{"compound": "PbSnSSe(10-10) surface", "space_group": "R-3m, rhombohedral", "system": "3.6 Å slab", "method": "r²SCAN", "ionisation energy [eV]": 4.76}
{"compound": "In6AlP6As", "space_group": "R3m, rhombohedral", "system": "Zn incorporated on the In sublattice (ZnIn) (site 1 of 6), 1 of 18 replaced", "method": "r²SCAN", "remark": "doubtful", "substitutional energy [eV]": 0.71}
{"compound": "YZr2Ga", "space_group": "Cmcm, orthorhombic", "method": "LDA", "N(E) within ~0.2 eV of EF [states/eV per atom]": 1.136}
{"compound": "KCN6O2", "space_group": "P-1, triclinic", "method": "r²SCAN", "remark": "doubtful", "electron band mass [m0]": 2.65}
{"compound": "Na3GaI4", "space_group": "I4/mmm, tetragonal", "system": "neutral Na vacancy (VNa) (site 1 of 2), 32-atom supercell", "method": "HSE", "remark": "doubtful", "total magnetization of the cell [μ_B]": 0.000, "largest local magnetic moment (spin contribution) [μ_B]": 0.000}
{"compound": "Cr4Fe8AlGa3", "space_group": "P-43m", "method": "MACE-MPA-0 (machine-learned potential)", "bulk elastic modulus [GPa]": 141}
{"compound": "VMn2Ga(1 1 0) surface", "space_group": "Fm-3m, cubic", "system": "8.1 Å slab", "method": "PET-OMat-S (machine-learned potential)", "γ_surf [J m⁻²]": 2.00}
{"compound": "Au3Zn13", "space_group": "Amm2, orthorhombic", "system": "neutral Zn vacancy (VZn) (site 3 of 7), 32-atom supercell", "method": "HSEsol", "remark": "doubtful", "N(E) within ~0.4 eV of EF [states/eV per atom]": 0.208}
{"compound": "LaCuO3", "space_group": "R-3c", "system": "Hg substituting for Cu, 1 in 8", "method": "r²SCAN", "unit-cell parameter a [Å]": 5.568, "c [Å]": 13.28, "average nearest-neighbor distance at the 6-coordinate dopant site [Å]": 2.166, "volumetric strain based on volume per atom [%]": 3.841}
{"compound": "Fe2Si", "space_group": "P-3m1", "system": "(11-20) surface, 5.8 Å film", "method": "PBEsol+DMFT", "long-time d-shell moment in the paramagnet (maximum over sites) [μ_B]": 2.214, "largest instantaneous d-shell magnetic moment [μ_B]": 2.542}
{"compound": "TiAl2", "space_group": "Cmmm", "system": "V substituting for Al (site 1 of 3), 1 in 24", "method": "r²SCAN", "unit-cell parameter a [Å]": 3.923, "lattice parameter b [Å]": 12.01, "c [Å]": 3.999, "average nearest-neighbor distance at the 12-coordinate dopant site [Å]": 2.773, "volumetric strain based on volume per atom [%]": -0.104}
{"compound": "Nb2VWC3", "space_group": "R3m, rhombohedral", "method": "PET-MAD-S 1.6 (machine-learned potential)", "V/N [Å^3/atom]": 11.6}
{"compound": "Cu7PtAu", "space_group": "Imm2, orthorhombic", "method": "PET-OMAD-S (machine-learned potential)", "transverse acoustic velocity vT in polycrystalline form [km/s]": 2.007, "Debye temperature (elastic) [K]": 290.2}
{"compound": "SrZnSb2", "space_group": "P4/nmm, tetragonal", "system": "neutral Sb on the Zn site (SbZn), 32-atom supercell", "method": "GGA-PBEsol", "remark": "doubtful", "N(E) within ~0.4 eV of EF [states/eV per atom]": 0.256}
{"compound": "TiSn4Se10", "space_group": "C2/m", "system": "sheet, 1 layer", "method": "HISS", "calculated band gap [eV]": 1.05}
{"compound": "Sc3Cu3SiGe2(10-10) surface", "space_group": "P-62m, hexagonal", "system": "5.6 Å slab", "method": "HSE", "vacuum work function [eV]": 3.27}